DFT results

At the PBEsol level, perovskite SrZrO3 with 6 Sn for Zr in 8 formula units (one quasi-random cell, stress-free) (remark: not checked against measurements) shows an energy relative to 0.25 perovskite SrZrO3 + 0.75 perovskite SrSnO3 of -32.3 meV per formula unit.